Simulation summary

NbN (space group P-6m2), Be migration by the vacancy mechanism, on N's site, paired with a vacancy of N by PBEsol on r2SCAN geometries (remark: the same calculation in r2SCAN missed its lab check) => activation energy of diffusion at a fixed vacancy concentration 2.61 eV
IrO2 (space group P42/mnm), vanadium diffusing by the vacancy mechanism, occupying the Ir lattice site, associated with a missing Ir atom by PBEsol on r2SCAN geometries (remark: the same calculation in r2SCAN missed its lab check) => activation energy of diffusion at a fixed vacancy concentration 3.93 eV
Mo3Si (space group Pm-3n), Li migration by the vacancy mechanism, on Mo's site, paired with a vacancy of Mo by optB86b-vdW on r2SCAN geometries (remark: the same calculation in r2SCAN missed its lab check) => activation energy of diffusion at a fixed vacancy concentration 2.11 eV
AlNi (space group Pm-3m), Hf diffusing by the vacancy mechanism, begun from Hf on an Ni site and an Ni vacancy, lowest pair configuration with Hf relocated to an Al site by PBEsol on r2SCAN geometries (remark: the same calculation in r2SCAN missed its lab check; an upper bound) => activation energy of diffusion at a fixed vacancy concentration 2.26 eV
ScAl (space group Pm-3m), Na migration by the vacancy mechanism, on Al's site, paired with a vacancy of Al by optB86b-vdW on r2SCAN geometries (remark: the same calculation in r2SCAN missed its lab check; the whole cell distorts, so it may depend on the cell's size; an upper bound) => activation energy of diffusion at a fixed vacancy concentration 2.65 eV
Al3Ni2 (space group P-3m1), Rh diffusing by the vacancy mechanism, occupying the Ni lattice site, associated with a missing Ni atom by PBEsol on r2SCAN geometries (remark: the same calculation in r2SCAN missed its lab check) => activation energy of diffusion at a fixed vacancy concentration 2.62 eV
NbC (space group Fm-3m), Ge diffusing by the vacancy mechanism, occupying the Nb lattice site, associated with a missing Nb atom by optB86b-vdW on r2SCAN geometries (remark: the same calculation in r2SCAN missed its lab check) => activation energy of diffusion at a fixed vacancy concentration 4.33 eV
Al3Ru2 (space group I4/mmm), Ge diffusing by the vacancy mechanism, occupying the Al lattice site, associated with a missing Al atom by PBEsol on r2SCAN geometries (remark: the same calculation in r2SCAN missed its lab check; an upper bound) => activation energy of diffusion at a fixed vacancy concentration 0.77 eV
AlRu (space group Pm-3m), Cd diffusing by the vacancy mechanism, occupying the Ru lattice site, associated with a missing Ru atom by PBEsol on r2SCAN geometries (remark: the same calculation in r2SCAN missed its lab check; an upper bound) => activation energy of diffusion at a fixed vacancy concentration 2.29 eV
Ta2N (space group P-31m), Rh diffusing by the vacancy mechanism, occupying the Ta lattice site, associated with a missing Ta atom by RPBE on r2SCAN geometries (remark: the same calculation in r2SCAN missed its lab check) => activation energy of diffusion at a fixed vacancy concentration 2.72 eV
ZrN (space group Fm-3m), Rh diffusing by the vacancy mechanism, occupying the Zr lattice site, associated with a missing Zr atom by PBEsol on r2SCAN geometries (remark: the same calculation in r2SCAN missed its lab check) => activation energy of diffusion at a fixed vacancy concentration 2.63 eV
WSi2 (space group I4/mmm), vanadium diffusing by the vacancy mechanism, occupying the W lattice site, associated with a missing W atom by optB86b-vdW on r2SCAN geometries (remark: the same calculation in r2SCAN missed its lab check; may not be converged with the cell's size; an upper bound) => activation energy of diffusion at a fixed vacancy concentration 6.51 eV
ZrC (space group Fm-3m), Pt diffusing by the vacancy mechanism, occupying the Zr lattice site, associated with a missing Zr atom by PBEsol on r2SCAN geometries (remark: the same calculation in r2SCAN missed its lab check; a lower path may be missing) => activation energy of diffusion at a fixed vacancy concentration 3.07 eV
Ni2Si (space group Pnma), Nb diffusing by the vacancy mechanism, at a Ni lattice site with a paired Ni vacancy, cell axes ordered b < a < c by r2SCAN (remark: this method missed its lab check) => activation energy of diffusion at a fixed vacancy concentration 1.57 eV
Ti3SiC2 (space group P63/mmc), Mn diffusing by the vacancy mechanism, occupying the Si lattice site, associated with a missing Si atom by r2SCAN (remark: this method missed its lab check) => activation energy of diffusion at a fixed vacancy concentration 0.79 eV
VN (space group P-6m2), Pd diffusing by the vacancy mechanism, occupying the N lattice site, associated with a missing N atom by optB86b-vdW on r2SCAN geometries (remark: the same calculation in r2SCAN missed its lab check; an upper bound) => activation energy of diffusion at a fixed vacancy concentration 2.25 eV